| Compound | Space group | System | Theory | Remark | Result |
|---|---|---|---|---|---|
| MnNb$_2$Ta | Immm | - | r²SCAN+rVV10 | - | DOS near E$_F$ (about ±0.2 eV) 0.570 states/eV per atom; average electron speed at the Fermi level 5.317 10⁵ m/s |
| RhAlMo$_2$ | I4/mmm | - | r²SCAN+rVV10 | - | DOS near E$_F$ (about ±0.2 eV) 0.586 states/eV per atom; average electron speed at the Fermi level 5.551 10⁵ m/s |
| CrB-type nickel monoboride | - | - | HISS | - | DOS near E$_F$ (about ±0.2 eV) 0.175 states/eV per atom; average electron speed at the Fermi level 7.407 10⁵ m/s |
| Ru$_4$NiCo$_3$ | Im-3m | cell parameters taken from Co$_3$NiMn$_4$ | r2SCAN | - | DOS near E$_F$ (about ±0.2 eV) 1.052 states/eV per atom; spin polarization near E$_F$ 20.29 %; largest local magnetic moment (spin contribution) 1.920 μB |
| Fe2CoPtNi2 | P4mm | -2.4% biaxial strain in the (110) plane | PBEsol+SOC | - | DOS near E$_F$ (about ±0.2 eV) 1.087 states/eV per atom; largest local magnetic moment (spin contribution) 2.710 μB; maximum on-site orbital magnetic moment (absolute value) 0.077 μB |
| Co$_2$SrGe$_2$ | I4/mmm | - | HSEsol | - | DOS near E$_F$ (about ±0.2 eV) 0.207 states/eV per atom |
| In$_2$Zn | Cmmm | cell parameters taken from MgIn$_2$ | vdW-DF3-opt1 | - | DOS near E$_F$ (about ±0.2 eV) 0.443 states/eV per atom |
| Ta3W2Co | P4/mmm | on the lattice of Ta3W2Mo | SG4 | - | DOS near E$_F$ (about ±0.2 eV) 0.861 states/eV per atom |
| Cd$_2$Ca$_3$As$_4$ | C2/m | - | PBEsol | - | DOS near E$_F$ (about ±0.2 eV) 0.144 states/eV per atom |
| YBa | P-3m1 | - | LDA | - | DOS near E$_F$ (about ±0.2 eV) 1.410 states/eV per atom |
| In$_2$GaSbTe$_6$ | Pm | - | rev-vdW-DF2 | - | DOS near E$_F$ (about ±0.2 eV) 0.295 states/eV per atom |
| Al$_3$Ag$_2$ | P-3m1 | - | PBEsol+SOC | - | DOS near E$_F$ (about ±0.2 eV) 0.315 states/eV per atom |
| SnCdAu$_2$Te$_4$ | I-42m | - | HSE06 | - | DOS near E$_F$ (about ±0.2 eV) 0.019 states/eV per atom |
| CuIrBa$_2$ | R3m | (0001) plane strained biaxially by +1.5%, remaining dimensions unchanged | HSE06 | - | DOS near E$_F$ (about ±0.2 eV) 0.349 states/eV per atom; E$_{strained}$ − E$_{unstrained}$ 4.535 meV atom⁻¹; average in-plane stress (tensile positive) 1.311 GPa |
| YAlGa | P-6m2 | - | GAM | doubtful: it relaxed to a cell whose proportions differ from the given one's by over 8% | DOS near E$_F$ (about ±0.2 eV) 0.348 states/eV per atom; average electron speed at the Fermi level 6.497 10⁵ m/s; shear modulus (VRH average) 83.86 GPa; isotropic Young's modulus in the Voigt–Reuss–Hill (VRH) scheme 191.3 GPa; elastic constant C$_{11}$ 201.4 GPa; elastic constant C$_{12}$ 24.83 GPa |
| ZnAuMg$_2$Ba | I4mm | - | HSE06 | - | DOS near E$_F$ (about ±0.2 eV) 0.608 states/eV per atom |
| Nb2Pd | Fmmm | - | PBEsol | - | DOS near E$_F$ (about ±0.2 eV) 0.705 states/eV per atom; average electron speed at the Fermi level 5.087 10⁵ m/s |
| AuAgCu$_2$ | P2/m | cell parameters taken from Pd$_2$AgAu | MS-PBEl | - | DOS near E$_F$ (about ±0.2 eV) 0.321 states/eV per atom; average electron speed at the Fermi level 10.29 10⁵ m/s |
| B2 NiAl | Pm-3m | - | WC | - | DOS near E$_F$ (about ±0.2 eV) 0.415 states/eV per atom; average electron speed at the Fermi level 6.990 10⁵ m/s |
| YGaH6 | R-3m | -1% biaxial strain in the (0001) plane | PBEsol | - | DOS near E$_F$ (about ±0.2 eV) 0.117 states/eV per atom; E$_{strained}$ − E$_{unstrained}$ 0.900 meV atom⁻¹; average in-plane stress (tensile positive) -1.743 GPa |
| CrB-type YGe | - | -1.2% [100] uniaxial strain | r2SCAN | - | DOS near E$_F$ (about ±0.2 eV) 0.472 states/eV per atom; average electron speed at the Fermi level 4.837 10⁵ m/s; E$_{strained}$ − E$_{unstrained}$ 1.205 meV atom⁻¹; uniaxial stress (+ tensile, − compressive) -1.473 GPa |
| Ni$_3$PdSi$_4$ | Amm2 | -1% equibiaxial strain in (100) | optPBE-vdW | - | DOS near E$_F$ (about ±0.2 eV) 0.291 states/eV per atom; E$_{strained}$ − E$_{unstrained}$ 1.512 meV atom⁻¹; average in-plane stress (tensile positive) -1.742 GPa |
| Al$_2$PtHf$_6$ | P-62m | at 8 GPa | PBEsol | - | DOS near E$_F$ (about ±0.2 eV) 0.838 states/eV per atom |
| In4SnSb | P4/mmm | - | MS-PBEl | - | DOS near E$_F$ (about ±0.2 eV) 0.499 states/eV per atom |
| CuPtLa$_2$ | Amm2 | -2.4% equibiaxial strain in (100) | PBEsol | - | DOS near E$_F$ (about ±0.2 eV) 0.926 states/eV per atom; average electron speed at the Fermi level 3.650 10⁵ m/s; E$_{strained}$ − E$_{unstrained}$ 6.944 meV atom⁻¹; average in-plane stress (tensile positive) -1.899 GPa |
| MoYGe | P4/nmm | - | LDA | - | DOS near E$_F$ (about ±0.2 eV) 0.842 states/eV per atom; largest local magnetic moment (spin contribution) 0.000 μB |
| Pd2Cu2InSn | I4mm | +0.8% biaxial strain in the (110) plane | PBEsol+SOC | - | DOS near E$_F$ (about ±0.2 eV) 0.403 states/eV per atom |
| LuY$_3$Mg$_2$ | P4/mmm | - | r2SCAN | - | DOS near E$_F$ (about ±0.2 eV) 1.249 states/eV per atom |
| PdTe$_2$ (palladium ditelluride) | P-3m1 | - | rVV10 | - | DOS near E$_F$ (about ±0.2 eV) 0.521 states/eV per atom; average electron speed at the Fermi level 6.178 10⁵ m/s |
| Au$_2$NiSc$_3$ | P4/mmm | cell parameters taken from Sc$_3$NiZn$_2$ | MS0 | - | DOS near E$_F$ (about ±0.2 eV) 0.609 states/eV per atom |
| NbScAs | P4/nmm | - | MS-PBEl | - | DOS near E$_F$ (about ±0.2 eV) 0.540 states/eV per atom |
| Ta2Te | P4/nmm | - | r²SCAN+rVV10 | - | DOS near E$_F$ (about ±0.2 eV) 0.702 states/eV per atom |